compound; case; method; length of the breaking C-H bond in the transition state [angstrom]; imaginary frequency of the transition state (magnitude, rigid slab) [cm⁻¹]; net Bader charge on the adsorbate in the activated complex [e]; E_ZPE(TS) − E_ZPE(IS) [eV]
reaction Ru(EtCp)(dmpd)* → Ru(CH3C(CH)CHC(CH2)CH3)(EtCp)* + H* on Ru(0001) precovered with 0.6 dmpd per nm²; 1.59 nm² cell, dmpd: 2,4-dimethylpentadienyl; rev-vdW-DF2; 1.47; 495; -0.35; -0.22